Calculated properties

Compound & Symmetry & Case & Functional & Result & expt. \\
\hline
Tl2O & #166 & - & DFT (PBEsol) & ΔEf -0.56 eV/atom & formation enthalpy = -178.7 kJ/mol (298 K) \\
ZrCrAl & Cmcm & double counting: fixed, kelvin: 600 & PBEsol+DMFT at 600 K with a fixed double counting, paramagnetic & band gap of the paramagnetic state from DMFT 0.0 eV; m*/m_DFT from DMFT 2.0; DMFT-calculated electronic heat capacity coefficient per f.u. 16.4 mJ/(mol K²); largest long-lived local moment along one axis in paramagnetic DMFT 1.5 μB; maximum DMFT instantaneous local moment √⟨m_z²⟩ 2.61 μB & - \\